crystal  case  method  mean surface-adsorbate O-Zr bond length [Å]  average total Bader charge of the largest chemisorbed fragment of a molecule [e]  Δμz of the cell relative to the uninhibited surface, with z along the outward normal and positive meaning positive end outward [e Å]
monoclinic ZrO₂(1̄11), hydroxylated (4.5 bridging OH per nm²)  full inhibitor layer of acetylacetone (enol) (bound by Hacac + OH* → C5H7O2* + H2O), A = 1.33 nm², θ = 3.0 molecules nm⁻²  r²SCAN+rVV10  2.23  -0.76  0.91